Task: estimate the r2SCAN result for Co3GaAl2 (space group P4/mmm, no. 123).
Answer: unscreened free-carrier plasma energy ħω_p 3.94 eV, percentage of solar radiation absorbed by an opaque slab 48 %, fraction of daylight transmitted by a 10-nm-thick film 28 % and mean imaginary part of the interband dielectric function from 800 to 2500 nm 22

Task: estimate the r2SCAN result for Zr3Ni3Sb4 (space group I-43d, no. 220).
Answer: ∂Eg/∂p 1.1 meV/GPa, calculated hydrostatic deformation potential of the gap (dE_g/dlnV) -0.14 eV, calculated volume deformation potential of the minimum direct band gap -1.27 eV and incompressibility K 128 GPa